Calculations on HfNbZn4 (space group F-43m, no. 216) with r²SCAN yield a largest spin moment within a sphere of 0.88 μB.

Calculations on ScZrGa4 (space group Immm, no. 71) with r²SCAN yield an elastic constant (C11) of 196 GPa, an elastic constant (C12) of 87.7 GPa, an elastic constant (C13) of 58.7 GPa, an elastic constant (C22) of 103 GPa, an elastic constant (C23) of 86.0 GPa and an elastic constant (C33) of 198 GPa.

Calculations on HfZr2Ru5Si2 (space group P4/mbm) with r²SCAN yield an electrons per atom (filled shells, Hf 5d) of 2.8, a band centre from the Fermi level (filled shells, Hf 5d) of -2.63 eV, an electrons per atom (filled shells, Zr 4d) of 2.8, a band centre from the Fermi level (filled shells, Zr 4d) of -2.62 eV, an electrons per atom (filled shells, Ru 4d) of 7.4 and a band centre from the Fermi level (filled shells, Ru 4d) of -2.78 eV.

With r²SCAN, we obtain for Ca3Au4Sn (space group R-3m, no. 166) an elastic constant (C11) of 88.4 GPa, an elastic constant (C12) of 52.7 GPa, an elastic constant (C13) of 43.5 GPa, an elastic constant (C33) of 98.2 GPa, an elastic constant (C44) of 11.4 GPa and an elastic constant (C14) of 0.4 GPa.